DFT results

| compound | symmetry | functional | mixing enthalpy with respect to Pca21 CoAsS and Pca21 CoSbS [meV atom⁻¹] |
|---|---|---|---|
| Co₄Sb₃AsS₄ | P1 | r²SCAN+rVV10 | 18.49 |